First-principles data

The complex formed by a W-for-Hf substitution and interstitial H in ordered Hf0.5Zr0.5O2 in Pc (polar orthorhombic phase, Hf and Zr in alternate (001) planes, charge -1, spin 1, about C1 symmetry) was studied in r2SCAN on HSE06 geometries, where its net spin on all the H atoms equals 0.07 electrons, its net spin on all the Hf atoms equals 0.03 electrons, its net spin on all the O atoms equals 0.41 electrons, its net spin on all the W atoms equals 1.41 electrons and its net spin on all the Zr atoms equals 0.07 electrons.
Hf on Y's site next to interstitial H in cubic Y2O3 in Ia-3 (charge -1, spin 1/2, on the Y site with 6 O at a mean 2.28 Å, about C1 symmetry) was studied in r2SCAN on HSE06 geometries, where its net spin on all the H atoms equals 0.00 electrons, its net spin on all the Hf atoms equals 0.00 electrons, its net spin on all the O atoms equals 0.39 electrons and its net spin on all the Y atoms equals 0.61 electrons.